DFT results

[r2SCAN meta-GGA] Ca2CdZnZr2Ti2O12 (space group P4_2, No. 77): volume per atom = 11.6 Å³ per atom
[r²SCAN+rVV10 with HSE06 band edges] NaF(100)/hexagonal CdSe(11-20): barrier height for holes going from NaF to CdSe = -3.26 eV, barrier height for electrons going from CdSe to NaF = 4.11 eV
[r²SCAN+rVV10 with HSE06 band edges] Fm-3m HoAs(100) on Pm-3m ScF3(100) (remark: this method failed a lab check: a barrier's change between two metals on one substrate; 4f levels left out): φ_Bn = 0.807 eV, φ_Bp = 7.99 eV
[r²SCAN+rVV10 with HSE06 band edges] R-3 MgPSe3(0001) on Fm-3m SnTe(100): barrier height for holes going from MgPSe3 to SnTe = -2.42 eV, barrier height for electrons going from SnTe to MgPSe3 = 0.327 eV
[r²SCAN+rVV10 with HSE06 band edges] tetragonal GeO2(110)/AlAs(110): barrier height for holes going from GeO2 to AlAs = -2.06 eV, barrier height for electrons going from AlAs to GeO2 = -0.287 eV
[HSE06 + SOC] Zn0.0625Cd0.9375Te/Cd0.125Mg0.875Te on CdTe(001): barrier height for electrons going from Zn0.0625Cd0.9375Te to Cd0.125Mg0.875Te = 0.786 eV, barrier height for holes going from Zn0.0625Cd0.9375Te to Cd0.125Mg0.875Te = 0.586 eV, computed band gap of Zn0.0625Cd0.9375Te = 1.27 eV, computed band gap of Cd0.125Mg0.875Te = 2.64 eV
[r²SCAN+rVV10 with HSE06 band edges] I4/mcm CuAl2(110) on Pmc21 AlGaN2(100) [wurtzite (11-20)] (remark: this method failed a lab check: a barrier's change between two metals on one substrate): φ_Bn = 1.74 eV, φ_Bp = 2.65 eV
[r2SCAN meta-GGA] amorphous Hf2Sc2O7 on GaN (remark: a learned potential made the glass): dielectric layer mass density = 6.48 g/cm^3, gate dielectric optical permittivity ε_opt = 4.06
[r²SCAN+rVV10] SnS2(0001)/Ag2GeS3(100) interface: work of separation (WoS) = 0.249 J/m2, shortest interfacial contact distance = 3.30 angstrom, interfacial dipole = -0.128 eV
[r2SCAN meta-GGA] YSc2B6 (space group P6/mmm), partner: Mg(0001): r2SCAN work of adhesion to Mg(0001) = 1.24 J/m2, r2SCAN wetting ratio with Mg(0001) = 1.01, interfacial energy with Mg(0001) (r2SCAN) = 2.06 J/m2
[r²SCAN+rVV10 with HSE06 band edges] Au(111)/PbBr2(100) interface, fit 4 (remark: this method failed a lab check: a barrier's change between two metals on one substrate): φ_Bn = 1.57 eV, φ_Bp = 1.94 eV
[r²SCAN+rVV10 with HSE06 band edges] BeO(10-10)/RbTmS2(10-14) (remark: 4f levels left out): barrier height for holes going from BeO to RbTmS2 = -2.45 eV, barrier height for electrons going from RbTmS2 to BeO = 3.96 eV
[r²SCAN+rVV10] P-3m1 SiTe2(0001) on P63/mmc GaS(0001): shortest interfacial contact distance = 3.73 angstrom, interfacial dipole = -0.0260 eV
[r²SCAN+rVV10] AlF3(01-12)/BaTiF6(01-12) interface: work of separation (WoS) = 1.28 J/m2, shortest interfacial contact distance = 1.76 angstrom, interfacial dipole = 2.83 eV
[r2SCAN meta-GGA] Au3Ba gate electrode on a-Al2O3 (remark: a learned potential made the glass): metal work function after separation from the dielectric = 2.16 eV, unrelaxed work of separation = 1.18 J/m2
[r²SCAN+rVV10 with HSE06 band edges] Hf3Ge2(100)/SrO(100) interface (remark: this method failed a lab check: a barrier's change between two metals on one substrate): φ_Bn = 1.06 eV, φ_Bp = 3.71 eV
[r²SCAN+rVV10 with HSE06 band edges] SrF2(110)/BaWO4(001): barrier height for holes going from SrF2 to BaWO4 = -1.59 eV, barrier height for electrons going from BaWO4 to SrF2 = 1.27 eV
[r²SCAN+rVV10] MgO(100)/ZnIn2Se4(100) interface: work of separation (WoS) = 0.190 J/m2, shortest interfacial contact distance = 2.97 angstrom, interfacial dipole = 0.0905 eV
[r2SCAN meta-GGA] Zn8TeSe2S5 (space group P-42m, No. 111): shear modulus = 32 GPa, Young's modulus E = 84 GPa
[r2SCAN meta-GGA] Sc2BO (space group P-3m1, No. 164): heat of formation = -1.93 eV per atom
[HSE06 + SOC] In0.375Ga0.625As/In0.25Al0.75As on In0.25Ga0.75As(001): barrier height for electrons going from In0.375Ga0.625As to In0.25Al0.75As = 0.721 eV, barrier height for holes going from In0.375Ga0.625As to In0.25Al0.75As = 0.441 eV, computed band gap of In0.375Ga0.625As = 0.770 eV, computed band gap of In0.25Al0.75As = 1.93 eV
[r²SCAN+rVV10] cubic GaN(111)A/4H SiC(0001)B interface: shortest interfacial contact distance = 1.88 angstrom
[r²SCAN+rVV10] Ni3C(10-14)/HfSiO4(101) interface: shortest interfacial contact distance = 1.92 angstrom, interfacial dipole = 0.841 eV
[r²SCAN+rVV10] GaAs(111)B/TlInSe2(100) interface: work of separation (WoS) = 0.682 J/m2, shortest interfacial contact distance = 2.36 angstrom, interfacial dipole = -0.0640 eV